Relaxed structures from a DFT study of these cases:
- C on O's site with added F near the interface of amorphous SiO2 on amorphous InGaZnO4
- C on O's site near the interface of amorphous SiO2 on amorphous InGaZnO4

They can include metastable forms and reference structures, such as a clean host or a free molecule. Learned potentials proposed many of the starting structures, and made any amorphous part.

A periodic cell (CGa20In20O149Si35Zn20, charge +5, net moment 1 μB), relaxed in r2SCAN:
245
Lattice="11 0 0 0 11 0 0 0 26.3236" pbc="T T T"
Si 9.401 10.081 0.117
O 7.748 10.037 0.301
O 4.665 10.179 0.255
O 6.742 1.827 0.402
Zn 8.8 2.058 0.375
Zn 0.502 5.682 0.422
O 1.675 7.304 0.509
O 9.987 0.541 0.564
Ga 6.258 0.085 0.738
O 1.964 2.329 0.675
O 4.644 3.621 0.655
O 1.92 10.21 0.759
O 9.594 5.948 0.883
In 5.483 5.722 1.059
O 6.638 7.482 1.131
O 10.146 9.014 1.103
In 0.861 0.776 1.636
In 8.672 7.573 1.602
Ga 1.058 8.594 1.775
O 9.128 3.195 1.927
Zn 2.919 3.643 1.868
O 1.092 4.671 2.093
O 6.045 10.845 2.531
O 4.134 5.507 2.636
Zn 4.502 9.547 2.614
Ga 10.711 3.597 2.727
O 2.704 8.584 2.834
O 0.062 7.42 2.946
Zn 7.822 2.42 3.012
O 0.521 10.206 3.24
O 0.481 2.013 3.27
O 6.049 2.826 3.332
O 3.459 0.112 3.355
O 8.194 8.639 3.354
O 6.737 5.519 3.53
O 3.411 3.079 3.699
Zn 0.9 5.866 3.705
Zn 3.626 7.087 3.719
Ga 5.114 4.367 3.772
Zn 7.498 10.372 3.765
O 8.56 1.001 4.099
In 5.043 1.197 4.066
Ga 2.191 10.048 4.092
Zn 6.79 7.401 4.202
O 5.11 8.335 4.245
O 10.333 4.501 4.359
In 10.037 8.451 4.392
In 10.599 0.729 4.749
In 8.27 4.855 4.79
O 2.326 6.237 4.979
Ga 2.584 2.285 5.137
O 8.472 6.901 5.302
O 6.338 10.965 5.314
O 1.655 0.707 5.46
O 4.799 4.815 5.562
O 2.428 9.146 5.663
O 9.871 9.985 5.741
O 7.289 3.377 5.862
O 4.245 1.893 5.977
O 0.037 7.364 6.015
Zn 5.216 9.376 5.951
In 7.817 1.315 6.206
Zn 10.782 3.7 6.214
O 1.799 3.609 6.319
Ga 3.107 5.076 6.303
O 9.926 1.954 6.377
Ga 1.823 7.593 6.433
Ga 5.64 3.682 6.818
Ga 9.529 6.722 6.796
O 9.368 4.91 7.029
O 6.38 8.203 7.082
In 2.15 10.572 7.29
O 2.967 6.535 7.476
Zn 10.509 9.48 7.482
O 4.3 10.202 7.504
Ga 4.609 1.025 7.711
O 6.141 2.072 7.731
O 3.871 4.013 7.854
O 7.906 10.979 7.949
O 6.415 5.015 8.046
Zn 5.541 6.816 8.108
O 9.133 8.034 8.136
O 1.411 8.683 8.118
Ga 7.508 9.178 8.115
O 0.297 0.018 8.334
O 2.821 1.329 8.337
Ga 2.267 3.077 8.325
Ga 8.13 4.287 8.342
Zn 10.216 1.617 8.36
O 8.481 2.545 8.823
O 0.455 3.268 8.751
O 0.285 6.325 9.058
Ga 7.116 1.209 9.243
In 2.288 7.174 9.449
O 5.217 0.705 9.63
Zn 4.481 4.432 9.647
O 4.55 7.609 9.602
O 8.993 5.245 9.737
Ga 9.646 7.034 9.686
Ga 10.81 4.631 9.779
O 7.044 9.149 9.889
In 4.917 9.639 9.928
Zn 0.911 9.883 10.053
O 3.005 3.195 10.201
O 2.849 10.206 10.461
O 6.248 4.064 10.629
In 3.139 1.221 10.708
O 3.375 5.721 10.702
O 10.403 10.79 10.846
O 7.619 0.801 10.989
O 9.547 7.892 11.235
O 1.504 8.217 11.183
In 8.548 9.855 11.242
C 6.791 4.976 11.274
O 0.503 5.071 11.442
O 6.529 6.161 11.453
O 9.714 2.76 11.63
Zn 2.297 4.27 11.644
Ga 4.646 6.818 11.562
Ga 10.687 1.188 12.018
O 1.441 1.809 12.122
O 4.781 8.627 12.088
In 7.747 2.477 12.183
O 3.959 0.5 12.482
In 0.24 7.104 12.466
In 2.78 9.354 12.702
Zn 10.575 4.061 12.821
O 5.786 2.611 12.875
O 7.648 9.51 13.098
O 4.404 5.797 13.195
O 9.891 0.166 13.443
Si 4.973 1.282 13.454
O 2.324 4.315 13.592
O 2.084 7.075 13.585
O 10.021 5.737 13.666
Ga 5.771 9.217 13.666
O 10.424 8.552 13.786
O 1.371 10.427 13.799
O 5.998 0.153 13.97
Si 2.954 5.796 13.993
Zn 8.562 8.057 13.994
In 1.889 2.075 14.199
O 8.222 2.139 14.242
O 10.838 2.757 14.222
Si 10.855 10.061 14.211
Zn 7.939 0.181 14.27
O 4.064 2.123 14.54
In 5.065 3.973 14.541
O 6.55 7.726 14.495
O 4.048 9.294 14.544
O 6.628 5.07 15.006
Si 9.498 2.642 15.148
Si 9.73 5.58 15.268
O 3.493 5.607 15.544
O 9.148 4.134 15.649
Si 6.894 6.54 15.552
O 8.573 6.716 15.564
O 10.406 10.173 15.771
O 0.069 5.823 16.111
O 1.768 1.922 16.174
Si 4.016 9.614 16.161
O 9.727 1.646 16.385
O 5.42 10.367 16.447
O 7.922 10.822 16.436
O 2.763 10.505 16.603
Si 9.535 0.09 16.775
O 4.476 3.741 16.88
O 6.38 6.879 17.019
O 4.107 8.259 17.019
Si 3.489 5.057 17.104
Si 6.52 0.138 17.302
Si 2.366 0.945 17.281
O 6.223 1.739 17.279
O 1.987 4.739 17.553
Si 0.54 5.492 17.629
Si 4.941 2.522 17.922
Si 5.113 7.356 17.91
O 3.709 1.509 18.022
O 4.222 6.016 18.162
O 0.694 6.938 18.315
O 9.864 10.755 18.292
O 1.277 0.752 18.445
O 10.476 4.564 18.409
O 6.59 10.583 18.81
Si 10.862 0.688 19.2
O 5.76 8.089 19.201
O 10.044 2.078 19.288
O 5.362 3.186 19.322
O 2.682 8.089 19.625
Si 10.293 3.607 19.711
Si 1.233 7.374 19.764
Si 5.917 9.572 19.898
O 4.395 9.962 20.291
O 3.144 4.033 20.381
O 0.232 8.429 20.464
O 0.124 0.058 20.645
O 0.655 3.565 20.558
Si 4.722 3.88 20.639
O 9.075 4.157 20.649
O 1.402 6.062 20.683
O 5.305 5.38 20.865
Si 3.382 8.847 20.88
Si 1.79 4.553 21.075
O 6.728 9.633 21.286
Si 0.64 9.717 21.372
O 2.23 9.64 21.685
O 4.107 7.688 21.783
O 4.974 2.982 21.959
Si 5.02 6.388 22.1
Si 8.814 3.947 22.228
O 7.526 3.036 22.52
O 6.468 6.925 22.552
O 1.927 4.513 22.682
O 6.103 0.801 22.787
O 10.923 9.681 22.799
Si 6.798 10.341 22.764
O 10.179 3.36 22.87
O 8.911 8.011 22.885
Si 6.104 2.395 22.952
O 8.391 10.591 23.012
O 8.571 5.362 23.063
O 4.351 5.476 23.297
Si 7.888 6.841 23.265
Si 9.467 9.457 23.389
Si 2.929 4.91 23.867
O 6.154 9.453 23.947
Si 10.586 3.304 24.43
O 5.748 2.797 24.505
O 0.73 2.184 24.689
O 2.349 6.19 24.7
O 2.977 3.558 24.807
O 7.656 6.88 24.888
O 9.703 9.521 24.984
O 9.118 3.015 25.136
O 10.911 4.755 25.111
O 2.908 8.934 25.086
O 2.96 0.765 25.177
Si 2.208 2.229 25.37
In 8.713 5.111 25.551
In 6.147 8.305 25.576
Si 2.836 7.396 25.659
Si 3.11 10.321 25.929
Si 5.911 3.141 26.075
O 4.39 7.084 26.101
O 6.862 4.468 26.305

A periodic cell (CGa20In20O149Si35Zn20, charge +6), relaxed in r2SCAN:
245
Lattice="11 0 0 0 11 0 0 0 26.3236" pbc="T T T"
O 6.866 4.514 0.015
Si 9.377 10.022 0.045
Zn 8.821 2.006 0.173
O 7.729 10.059 0.231
Zn 0.583 5.709 0.331
O 9.988 0.506 0.354
O 4.636 10.282 0.407
O 6.782 1.878 0.509
O 1.775 7.308 0.499
O 1.975 2.342 0.624
O 1.889 10.263 0.706
Ga 6.289 0.106 0.753
O 4.691 3.614 0.769
O 9.696 5.908 0.923
O 6.824 7.494 1.148
O 10.148 9.059 1.109
In 5.587 5.77 1.219
In 0.754 0.855 1.511
O 9.095 3.175 1.705
In 8.845 7.524 1.746
Ga 1.157 8.665 1.659
Zn 2.9 3.642 1.815
O 1.062 4.676 2.065
O 3.986 5.566 2.626
Zn 4.599 9.64 2.562
O 6.23 10.955 2.577
Zn 7.769 2.291 2.703
Ga 10.559 3.698 2.653
O 2.751 8.713 2.789
O 0.163 7.497 2.851
O 0.426 2.125 3.126
O 0.544 10.358 3.147
O 6.563 5.545 3.293
O 3.653 0.148 3.426
Zn 1.1 5.956 3.492
O 8.372 8.553 3.532
O 3.537 3.048 3.63
O 6.295 2.985 3.712
Zn 3.64 7.202 3.671
Ga 4.967 4.399 3.762
Zn 7.673 10.35 3.806
O 8.596 1.115 4.021
Ga 2.235 10.213 3.996
Zn 6.794 7.375 4.15
In 5.19 1.256 4.158
O 5.159 8.393 4.169
O 9.948 4.404 4.286
In 10.406 8.753 4.278
In 10.644 0.937 4.69
In 7.868 4.56 4.668
O 2.287 6.362 4.95
Ga 2.652 2.428 5.144
O 6.476 0.002 5.338
O 1.716 0.85 5.319
O 1.741 9.218 5.449
O 7.848 6.483 5.515
O 4.781 4.845 5.584
O 9.749 10.183 5.599
O 10.833 7.404 5.926
Zn 5.321 9.418 5.862
O 4.345 2.072 6.039
O 1.7 3.769 6.057
Zn 10.687 3.804 6.104
In 7.976 1.29 6.17
O 7.269 3.375 6.333
Ga 3.048 5.149 6.276
O 9.973 2.007 6.436
Ga 1.714 7.62 6.366
Ga 9.291 6.66 6.559
Ga 5.436 3.577 6.894
O 4.048 10.345 6.955
In 1.989 10.614 7.129
O 9.463 4.949 7.179
Zn 10.425 9.386 7.237
O 3.139 6.714 7.348
O 6.221 8.371 7.272
Ga 4.498 0.925 7.755
O 3.63 4.105 7.813
O 9.089 8.034 7.948
O 7.781 0.063 7.969
Zn 5.291 6.864 8.013
O 1.394 8.632 8.015
Ga 7.556 9.217 8.143
O 0.162 10.926 8.098
O 5.765 2.208 8.226
O 2.691 1.307 8.304
Ga 8.045 4.345 8.272
O 6.176 4.996 8.338
Zn 10.19 1.615 8.525
Ga 2.27 3.084 8.547
O 8.43 2.658 8.913
O 0.482 3.236 8.969
O 0.43 6.311 9.107
Ga 7.111 1.343 9.233
In 2.325 7.226 9.346
Zn 4.6 4.473 9.543
Ga 9.808 7.187 9.507
O 4.911 0.293 9.579
O 4.482 7.665 9.695
O 9.03 5.46 9.752
Ga 10.787 4.695 9.853
Zn 0.469 10.029 9.881
O 7.38 9.062 9.973
O 3.276 3.071 10.227
In 5.354 9.459 10.227
O 10.145 0.474 10.355
In 3.104 1.065 10.602
O 3.372 5.577 10.565
O 10.237 8.485 10.724
O 2.118 10.301 10.783
O 7.337 0.811 10.99
In 8.721 10.081 11.296
O 6.894 4.577 11.498
O 0.605 5.033 11.527
Ga 3.983 7.017 11.611
O 2.219 7.806 11.561
O 9.594 2.949 11.707
Zn 2.415 4.094 11.679
C 7.281 5.656 11.732
Ga 10.742 1.459 11.798
O 7.591 6.74 11.968
O 1.469 2.03 12.118
O 4.821 8.746 12.117
In 7.703 2.392 12.281
O 3.926 0.497 12.451
In 0.464 7.019 12.519
In 2.781 9.626 12.72
O 10.025 0.083 12.915
Zn 10.604 4.098 12.908
O 5.751 2.541 12.984
O 7.78 9.454 13.109
O 4.289 6.23 13.222
Si 4.959 1.178 13.485
O 2.866 4.125 13.647
O 9.942 5.783 13.634
O 10.532 8.574 13.605
Ga 5.732 9.133 13.716
O 5.995 0.02 13.897
O 1.372 10.605 13.943
Si 10.832 10.128 13.989
Si 3.024 5.737 14.12
O 1.735 6.626 14.066
Zn 8.653 8.031 14.073
O 8.316 1.876 14.245
In 1.901 1.923 14.254
O 10.871 2.726 14.26
Zn 7.886 10.992 14.381
O 6.544 7.795 14.629
O 3.974 9.274 14.565
O 4.08 1.837 14.691
In 4.957 3.767 14.732
O 6.476 5.074 14.808
Si 9.506 2.573 15.143
Si 9.652 5.521 15.229
O 10.057 10.293 15.418
O 9.004 4.066 15.476
Si 6.805 6.47 15.523
O 8.497 6.648 15.541
O 3.658 5.547 15.633
O 10.952 5.682 16.127
O 1.766 1.856 16.247
Si 3.993 9.563 16.194
O 5.381 10.368 16.446
O 9.723 1.671 16.452
O 7.869 10.816 16.506
Si 9.486 0.099 16.721
O 2.732 10.418 16.681
O 4.471 3.682 16.99
O 6.332 6.662 17.032
O 4.168 8.197 17.021
Si 3.498 5.023 17.188
Si 6.465 0.111 17.35
Si 2.385 0.877 17.346
O 6.226 1.719 17.32
O 1.971 4.714 17.526
Si 0.484 5.389 17.626
Si 5.131 7.273 17.939
Si 4.948 2.454 18.015
O 3.743 1.416 18.073
O 10.017 10.611 18.128
O 4.186 5.984 18.268
O 0.575 6.834 18.326
O 10.479 4.386 18.38
O 1.349 0.7 18.556
O 6.543 10.549 18.848
Si 10.884 0.552 19.173
O 5.81 8.029 19.199
O 10.03 1.916 19.271
O 5.385 3.084 19.416
O 2.586 8.013 19.591
Si 10.298 3.445 19.691
Si 1.158 7.261 19.764
Si 5.879 9.512 19.917
O 4.334 9.865 20.231
O 3.154 3.942 20.427
O 0.663 3.433 20.546
O 0.168 8.273 20.535
O 9.051 3.993 20.582
O 1.377 5.934 20.644
O 0.03 10.883 20.611
Si 4.731 3.812 20.707
Si 3.32 8.761 20.834
O 5.33 5.311 20.869
Si 1.774 4.446 21.084
O 6.65 9.611 21.324
Si 0.592 9.593 21.386
O 4.075 7.611 21.719
O 2.188 9.55 21.668
O 4.973 2.952 22.053
Si 5.024 6.35 22.071
Si 8.809 3.867 22.171
O 7.547 2.941 22.537
O 6.449 6.924 22.541
O 1.922 4.486 22.701
O 10.216 3.354 22.797
O 8.895 7.954 22.774
O 10.907 9.632 22.831
Si 6.761 10.295 22.809
O 6.08 0.758 22.875
O 8.556 5.311 22.907
Si 6.12 2.353 23.017
O 8.362 10.522 23.044
Si 7.902 6.765 23.174
O 4.372 5.445 23.275
Si 9.436 9.366 23.363
Si 2.958 4.901 23.856
O 6.114 9.413 23.997
Si 10.624 3.35 24.351
O 0.759 2.224 24.642
O 5.801 2.77 24.582
O 2.442 6.191 24.722
O 3.038 3.559 24.809
O 7.736 6.795 24.812
O 9.136 3.078 25.031
O 10.938 4.796 25.05
O 9.626 9.306 24.97
O 2.99 0.771 25.143
O 3.022 8.944 25.126
Si 2.238 2.236 25.325
In 8.745 5.105 25.61
In 6.324 8.227 25.577
Si 2.969 7.395 25.672
Si 3.145 10.354 25.94
Si 5.931 3.182 26.136
O 4.51 7.089 26.156

A periodic cell (CGa20In20O149Si35Zn20, charge +4), relaxed in r2SCAN:
245
Lattice="11 0 0 0 11 0 0 0 26.3236" pbc="T T T"
Si 9.38 10.079 0.122
O 4.668 10.188 0.222
O 7.724 10.036 0.288
O 6.721 1.826 0.374
Zn 8.773 2.076 0.415
Zn 0.495 5.686 0.441
O 1.661 7.318 0.517
O 9.96 0.544 0.563
O 4.619 3.633 0.624
Ga 6.242 0.094 0.743
O 1.955 2.33 0.675
O 1.924 10.22 0.761
O 9.585 5.953 0.885
In 5.463 5.725 1.038
O 6.635 7.473 1.131
O 10.123 9.018 1.112
In 0.841 0.773 1.629
In 8.666 7.567 1.63
Ga 1.059 8.605 1.807
Zn 2.917 3.634 1.88
O 9.115 3.204 1.961
O 1.089 4.673 2.099
O 6.054 10.827 2.531
O 4.157 5.506 2.641
Ga 10.709 3.599 2.746
Zn 4.528 9.526 2.67
O 2.72 8.576 2.844
O 0.055 7.419 2.96
Zn 7.827 2.445 3.096
O 6.02 2.821 3.22
O 0.543 10.197 3.22
O 0.473 2.005 3.262
O 3.494 0.094 3.379
O 8.188 8.628 3.373
O 6.774 5.514 3.575
O 3.411 3.065 3.693
Zn 0.894 5.863 3.731
Zn 3.631 7.074 3.737
Ga 5.153 4.369 3.767
Zn 7.514 10.373 3.767
O 8.581 0.986 4.102
In 5.065 1.212 4.07
Ga 2.201 10.055 4.104
Zn 6.802 7.386 4.252
O 5.121 8.318 4.275
O 10.356 4.503 4.378
In 10.026 8.426 4.425
In 10.613 0.728 4.761
In 8.299 4.86 4.863
O 2.333 6.233 4.985
Ga 2.605 2.283 5.144
O 8.493 6.919 5.341
O 6.359 10.966 5.312
O 1.673 0.701 5.448
O 4.794 4.803 5.546
O 7.246 3.298 5.724
O 2.413 9.139 5.668
O 9.893 9.982 5.748
O 4.27 1.897 5.976
O 0.044 7.346 6.031
Zn 5.246 9.381 5.965
In 7.834 1.303 6.233
O 1.814 3.598 6.313
Zn 10.807 3.696 6.263
Ga 3.115 5.074 6.314
O 9.935 1.954 6.378
Ga 1.822 7.589 6.453
Ga 5.664 3.679 6.794
Ga 9.547 6.72 6.846
O 9.359 4.897 7.011
O 6.426 8.236 7.099
In 2.178 10.573 7.295
O 2.923 6.514 7.495
Zn 10.53 9.488 7.498
O 4.315 10.211 7.485
Ga 4.641 1.027 7.724
O 6.165 2.087 7.735
O 3.882 4.02 7.845
O 6.527 5.067 7.856
O 7.936 0.013 7.992
Zn 5.657 6.803 8.134
O 1.423 8.69 8.135
Ga 7.537 9.215 8.141
O 9.155 8.053 8.162
O 0.327 0.039 8.306
O 2.852 1.336 8.333
Ga 2.27 3.075 8.328
Zn 10.224 1.62 8.377
Ga 8.14 4.311 8.385
O 0.449 3.3 8.708
O 8.502 2.568 8.814
O 0.284 6.321 9.068
Ga 7.121 1.268 9.302
In 2.291 7.173 9.472
O 5.247 0.682 9.633
Zn 4.387 4.492 9.646
O 4.629 7.559 9.595
O 9.011 5.268 9.744
Ga 9.669 7.049 9.719
Ga 10.806 4.607 9.824
O 7.074 9.191 9.916
In 4.941 9.603 9.967
Zn 0.944 9.901 10.048
O 2.946 3.196 10.2
O 6.087 3.972 10.352
O 2.888 10.201 10.425
In 3.196 1.22 10.72
O 3.335 5.761 10.747
O 10.431 10.839 10.788
O 7.679 0.945 11.048
O 9.552 7.939 11.25
O 1.501 8.25 11.187
In 8.574 9.95 11.235
C 6.742 4.594 11.261
O 0.531 5.13 11.447
O 9.886 2.829 11.553
O 6.493 5.801 11.564
Ga 4.767 6.707 11.565
Zn 2.304 4.277 11.666
Ga 10.731 1.224 11.977
O 1.511 1.764 12.148
In 7.823 2.8 12.084
O 4.808 8.548 12.093
O 4.018 0.424 12.466
In 0.244 7.124 12.465
In 2.798 9.295 12.714
O 5.778 2.57 12.887
Zn 10.688 4.077 12.853
O 7.643 9.537 13.06
O 4.38 5.722 13.23
O 9.92 0.167 13.381
Si 4.982 1.25 13.461
O 2.25 4.325 13.614
O 2.097 7.088 13.577
O 10.041 5.745 13.666
Ga 5.781 9.21 13.66
O 10.414 8.551 13.794
O 1.387 10.393 13.805
Zn 8.55 8.053 13.929
O 5.991 0.13 14.037
Si 2.925 5.787 14.016
Zn 7.937 0.274 14.092
O 8.261 2.2 14.13
In 1.898 2.032 14.225
O 10.864 2.748 14.231
Si 10.856 10.065 14.191
In 5.097 3.95 14.44
O 6.575 7.689 14.425
O 4.04 2.087 14.534
O 4.058 9.261 14.553
Si 9.494 2.656 15.111
O 6.575 5.059 15.127
Si 9.732 5.591 15.263
O 9.151 4.143 15.63
O 3.427 5.645 15.571
Si 6.895 6.553 15.551
O 8.572 6.718 15.558
O 10.391 10.207 15.742
O 0.07 5.819 16.116
O 1.737 1.922 16.206
Si 3.993 9.6 16.165
O 9.665 1.659 16.355
O 7.893 10.811 16.44
O 5.39 10.338 16.488
O 2.74 10.506 16.583
Si 9.494 0.1 16.743
O 4.433 3.724 16.862
O 6.387 7.007 16.992
O 4.042 8.254 17.043
Si 3.485 5.057 17.099
Si 6.505 0.133 17.297
Si 2.353 0.934 17.29
O 6.2 1.734 17.264
O 1.99 4.759 17.6
Si 0.536 5.497 17.635
Si 4.918 2.52 17.9
Si 5.1 7.376 17.899
O 3.699 1.491 18.03
O 4.269 5.998 18.144
O 0.664 6.95 18.317
O 9.853 10.764 18.258
O 10.471 4.57 18.418
O 1.281 0.724 18.472
O 6.572 10.602 18.821
Si 10.845 0.677 19.184
O 5.728 8.102 19.208
O 10.042 2.078 19.274
O 5.341 3.192 19.301
O 2.66 8.089 19.629
Si 10.287 3.602 19.709
Si 1.212 7.375 19.763
Si 5.896 9.585 19.896
O 4.374 9.971 20.303
O 3.128 4.029 20.387
O 0.209 8.42 20.474
O 0.076 0.045 20.638
O 0.64 3.557 20.57
Si 4.71 3.88 20.622
O 9.067 4.146 20.652
O 1.382 6.057 20.673
O 5.284 5.382 20.859
Si 3.362 8.851 20.881
Si 1.774 4.552 21.075
O 6.712 9.638 21.283
Si 0.613 9.716 21.371
O 2.205 9.647 21.68
O 4.085 7.69 21.786
O 4.971 2.979 21.939
Si 5.001 6.389 22.095
Si 8.804 3.945 22.232
O 7.518 3.031 22.52
O 6.453 6.921 22.54
O 1.907 4.53 22.683
O 6.088 0.8 22.791
O 10.905 9.682 22.802
Si 6.783 10.339 22.762
Si 6.091 2.396 22.944
O 10.162 3.36 22.886
O 8.893 8.011 22.888
O 8.376 10.591 23.014
O 8.556 5.364 23.058
O 4.334 5.478 23.294
Si 7.868 6.841 23.263
Si 9.45 9.457 23.394
Si 2.911 4.918 23.868
O 6.144 9.438 23.934
Si 10.57 3.306 24.447
O 5.726 2.811 24.489
O 0.713 2.184 24.696
O 2.338 6.197 24.708
O 2.956 3.561 24.798
O 7.633 6.878 24.885
O 9.688 9.518 24.988
O 10.901 4.76 25.12
O 2.89 8.943 25.082
O 2.948 0.771 25.169
O 9.108 3.019 25.161
Si 2.195 2.233 25.372
In 8.7 5.119 25.559
In 6.145 8.329 25.593
Si 2.82 7.408 25.666
Si 3.106 10.328 25.926
Si 5.893 3.144 26.063
O 4.377 7.101 26.101
O 6.848 4.468 26.298

A periodic cell (CGa20In20O149Si35Zn20, charge +5, net moment 1 μB), relaxed in r2SCAN:
245
Lattice="11 0 0 0 11 0 0 0 26.3236" pbc="T T T"
Si 9.379 10.027 0.107
O 4.67 10.208 0.17
Zn 8.825 2.007 0.265
O 7.721 10.035 0.25
O 6.753 1.845 0.405
Zn 0.506 5.712 0.402
O 9.988 0.495 0.494
O 1.626 7.362 0.534
O 1.962 2.358 0.645
Ga 6.237 0.095 0.681
O 4.647 3.616 0.655
O 1.948 10.242 0.748
O 9.605 5.941 0.925
In 5.424 5.75 1.017
O 6.642 7.462 1.114
O 10.077 8.994 1.157
In 0.854 0.794 1.576
In 8.652 7.519 1.715
O 9.191 3.167 1.795
Zn 2.936 3.632 1.865
Ga 0.995 8.628 1.855
O 1.125 4.689 2.074
O 6.05 10.84 2.475
Ga 10.724 3.602 2.669
O 4.151 5.502 2.653
Zn 4.548 9.491 2.665
O 2.699 8.557 2.843
Zn 7.888 2.431 2.897
O 10.994 7.465 3.078
O 0.509 2.028 3.235
O 0.591 10.243 3.152
O 3.55 0.03 3.445
O 6.191 2.885 3.486
O 8.112 8.523 3.475
Zn 7.527 10.332 3.648
O 3.516 2.979 3.656
O 6.756 5.555 3.698
Zn 0.886 5.873 3.666
Ga 5.165 4.417 3.794
Zn 3.6 7.071 3.76
O 8.612 0.959 3.95
In 5.085 1.23 4.005
Ga 2.207 10.009 4.092
O 10.305 4.498 4.291
O 5.082 8.305 4.299
Zn 6.772 7.384 4.519
In 9.865 8.252 4.631
In 10.648 0.648 4.655
In 8.279 4.825 4.889
O 2.256 6.27 5.004
Ga 2.603 2.27 5.098
O 6.371 10.978 5.218
O 1.696 0.691 5.412
O 4.708 4.835 5.573
O 8.472 6.823 5.607
O 2.253 9.108 5.683
O 9.777 10.002 5.727
Zn 5.216 9.454 5.914
O 4.316 1.947 6.031
In 7.93 1.139 6.05
O 7.193 3.286 6.116
Zn 10.803 3.62 6.087
O 1.754 3.562 6.185
O 9.928 1.891 6.296
Ga 2.965 5.05 6.31
O 10.917 7.42 6.318
Ga 1.733 7.568 6.503
Ga 5.313 3.471 6.719
O 9.279 4.677 6.929
O 6.477 8.315 6.974
Ga 9.591 6.499 7.2
O 4.253 10.303 7.344
In 2.14 10.585 7.26
Zn 10.492 9.372 7.458
O 2.502 6.313 7.597
O 3.754 4.042 7.828
O 7.779 0.087 7.923
Ga 4.611 1.009 7.873
Ga 7.823 3.892 7.856
Zn 5.789 6.861 8.011
Ga 7.524 9.258 8.125
O 5.917 2.333 8.152
O 1.469 8.685 8.25
O 0.277 10.968 8.2
Zn 10.258 1.592 8.293
O 6.338 5.021 8.265
O 9.057 8.089 8.302
O 2.818 1.316 8.45
Ga 2.305 3.088 8.516
O 8.54 2.576 8.894
O 0.494 3.167 8.858
O 10.336 5.926 8.997
O 4.592 7.79 9.182
Ga 7.109 1.255 9.298
Zn 4.772 4.442 9.528
In 2.586 7.291 9.472
O 5.252 0.572 9.711
Ga 9.267 7.105 9.932
O 7.155 9.237 9.937
Ga 10.591 4.297 10.014
Zn 0.961 9.87 9.971
In 5.021 9.556 10.102
O 3.271 3.228 10.26
O 8.392 5.464 10.508
O 2.892 10.166 10.577
O 3.72 5.81 10.682
O 10.462 10.922 10.686
In 3.223 1.206 10.757
O 7.688 0.948 11.04
C 7.204 5.426 10.988
O 1.512 8.177 11.104
O 6.627 4.301 11.176
O 6.622 6.534 11.238
O 0.66 5.163 11.284
In 8.635 10.026 11.278
O 9.905 3.022 11.48
Zn 2.517 4.444 11.541
O 9.496 7.976 11.466
Ga 10.759 1.299 11.882
Ga 4.862 6.68 11.86
O 1.528 1.803 12.087
In 7.819 2.701 12.109
O 4.834 8.546 12.113
In 0.34 7.109 12.423
O 4.02 0.464 12.54
In 2.821 9.318 12.698
Zn 0.143 4.107 12.931
O 5.856 2.581 12.97
O 7.682 9.576 13.11
O 9.95 0.149 13.249
O 4.448 5.644 13.339
Si 5.024 1.27 13.506
O 2.175 4.459 13.5
O 2.24 7.168 13.528
O 10.214 5.726 13.609
Zn 8.647 8.002 13.695
Ga 5.832 9.23 13.697
O 10.548 8.556 13.791
O 1.427 10.486 13.825
Si 2.94 5.811 14.035
O 6.025 0.145 14.071
O 8.337 2.175 14.107
O 10.939 2.63 14.139
Si 10.874 10.096 14.142
Zn 7.97 0.249 14.209
In 1.929 1.701 14.202
O 6.578 7.604 14.275
O 4.049 2.098 14.554
In 5.139 3.908 14.608
O 4.098 9.289 14.554
Si 9.589 2.657 15.056
O 6.673 5.039 15.11
Si 9.836 5.621 15.195
O 8.644 6.739 15.397
O 9.269 4.16 15.52
Si 6.968 6.56 15.467
O 3.392 5.629 15.589
O 10.377 10.28 15.673
O 0.135 5.855 16.103
O 1.762 1.895 16.185
Si 4.035 9.61 16.172
O 9.715 1.71 16.344
O 7.922 10.879 16.425
O 5.434 10.346 16.502
O 2.778 10.511 16.587
Si 9.53 0.153 16.733
O 4.451 3.743 16.874
O 6.461 7.061 16.896
O 4.094 8.25 17.023
Si 3.504 5.088 17.132
Si 6.534 0.167 17.308
Si 2.376 0.936 17.302
O 6.21 1.766 17.257
Si 0.55 5.531 17.643
O 2.02 4.812 17.663
Si 4.934 2.535 17.927
Si 5.193 7.397 17.856
O 3.717 1.508 18.035
O 4.37 6.015 18.117
O 9.896 10.779 18.232
O 0.638 6.983 18.325
O 10.475 4.579 18.375
O 1.312 0.726 18.484
O 6.624 10.643 18.826
Si 10.87 0.691 19.187
O 10.068 2.091 19.244
O 5.823 8.128 19.156
O 5.352 3.207 19.322
O 2.659 8.12 19.6
Si 10.297 3.62 19.679
Si 1.213 7.406 19.764
Si 5.945 9.601 19.884
O 4.41 9.97 20.251
O 3.142 4.046 20.404
O 0.652 3.594 20.536
O 0.218 8.446 20.487
O 0.076 0.065 20.643
Si 4.721 3.894 20.65
O 9.063 4.15 20.604
O 1.406 6.086 20.665
Si 3.377 8.877 20.847
O 5.3 5.394 20.871
Si 1.78 4.579 21.074
O 6.741 9.657 21.28
Si 0.63 9.742 21.379
O 2.231 9.688 21.649
O 4.097 7.715 21.747
O 4.98 2.991 21.963
Si 5.006 6.419 22.092
Si 8.808 3.958 22.189
O 7.536 3.025 22.486
O 6.452 6.953 22.544
O 1.897 4.562 22.685
O 6.113 0.805 22.798
O 10.185 3.395 22.828
O 8.911 8.007 22.849
O 10.928 9.7 22.814
Si 6.803 10.342 22.77
Si 6.117 2.401 22.947
O 8.549 5.371 22.999
O 8.394 10.58 23.055
Si 7.882 6.842 23.237
O 4.318 5.527 23.294
Si 9.472 9.433 23.396
Si 2.904 4.952 23.87
O 6.139 9.441 23.926
Si 10.572 3.349 24.393
O 5.771 2.816 24.5
O 0.715 2.233 24.667
O 2.322 6.205 24.743
O 2.978 3.587 24.787
O 7.659 6.871 24.862
O 9.703 9.418 24.995
O 2.938 0.792 25.134
O 9.095 3.053 25.078
O 10.881 4.796 25.093
O 2.869 8.957 25.06
Si 2.2 2.258 25.341
In 8.707 5.135 25.585
In 6.169 8.32 25.575
Si 2.792 7.442 25.681
Si 3.101 10.348 25.894
Si 5.921 3.157 26.072
O 4.353 7.136 26.117
O 6.849 4.494 26.316
